First-principles data

[r²SCAN+rVV10] triclinic PtTe₂I₆ [P-1, No. 2]: total magnetic moment per atom = 0.00 μ_B/atom
[r²SCAN+U+rVV10] monoclinic CsMn₃O₆ [C2/m, No. 12]: computed smallest direct band-gap energy E_g,dir = 1.08 eV
[r2SCAN] orthorhombic ZrTa₂Si₆ [C222, No. 21]: total magnetic moment per atom = 0.00 μ_B/atom
[PBE] orthorhombic TaRe₂P₂ [Pmm2, No. 25]: total magnetic moment per atom = 0.00 μ_B/atom
[r²SCAN+rVV10] SrHf2O4F2 [P21/c]: ΔE_f = -3.94 eV atom⁻¹
[r2SCAN] rhombohedral U₄ON₃ [R-3m, No. 166]: volumetric mass density = 14.23 g/cm^3, E_coh = 6.67 eV atom⁻¹, electronic density of states at the Fermi level N(E_F) = 0.79 per eV per atom
[r2SCAN] trigonal RaBa₃Ta₂O₉ [P3, No. 143]: computed smallest direct band-gap energy E_g,dir = 4.03 eV
[r²SCAN+rVV10] NiAs-type MnSe [P63/mmc]: maximum local magnetic moment = 4.30 μ_B, μ_0M = 0.00 T, ferromagnetic stabilization energy relative to the lowest competing magnetic order = -192 meV per magnetic atom
[PBE] monoclinic Y₂Ni₁₇ [C2/m, No. 12]: maximum local magnetic moment = 0.55 μ_B, μ_0M = 0.34 T, absolute spin polarisation at the Fermi level = 68 %, ferromagnetic stabilization energy relative to the lowest competing magnetic order = 15 meV per magnetic atom [experiment: Y2Ni17 (P63/mmc): saturation moment per atom 0.259 μB]
[HSE06] orthorhombic Na₂PdO₂ [Immm, No. 71]: computed smallest direct band-gap energy E_g,dir = 3.80 eV
[r2SCAN] triclinic RbLi₄NbO₅ [P-1, No. 2]: ΔE_f = -2.41 eV atom⁻¹
[r2SCAN] tetragonal LiFe₅Pd₂N₂ [I4/mmm, No. 139]: volumetric mass density = 7.70 g/cm^3, E_compound − E_competing phases = -14 meV atom⁻¹, E_coh = 4.51 eV atom⁻¹, electronic density of states at the Fermi level N(E_F) = 0.42 per eV per atom
[r2SCAN] rhombohedral Fr₂Cu₃O₄ [R-3m, No. 166]: ΔE_f = -0.95 eV atom⁻¹
[r²SCAN+U] triclinic Li₂NiF₅ [P-1, No. 2]: ΔE_f = -2.53 eV atom⁻¹
[r2SCAN] monoclinic Ba₂SrWO₆ [C2/m, No. 12]: ε_elec from r2SCAN = 4.10
[PBE] hexagonal LiW₂CN₂ [P6₃/mmc, No. 194]: ΔE_f = -0.44 eV atom⁻¹